Calculated properties

| formula | case | theory | remark | avg. phonon-defect relaxation rate 1/τ_def (f = 2 THz) [ns⁻¹] | avg. phonon-defect relaxation rate 1/τ_def (f = 3 THz) [ns⁻¹] | avg. phonon-defect relaxation rate 1/τ_def (f = 4 THz) [ns⁻¹] | avg. phonon-defect relaxation rate 1/τ_def (f = 6 THz) [ns⁻¹] | avg. phonon-defect relaxation rate 1/τ_def (f = 8 THz) [ns⁻¹] | avg. phonon-defect relaxation rate 1/τ_def (f = 12 THz) [ns⁻¹] |
|---|---|---|---|---|---|---|---|---|---|
| 4H-silicon carbide | W(C), 4H, C(h) site, q = +2, W off-site in an interstitial-vacancy-like geometry, no phonon-carrier scattering, n_def = 1e20 cm⁻³ | r2SCAN + T-matrix and Boltzmann transport | this method missed its lab check on dopants that give free carriers; the defect's scattering is probably a little low | 12 | 76 | 280 | 260 | 240 | 200 |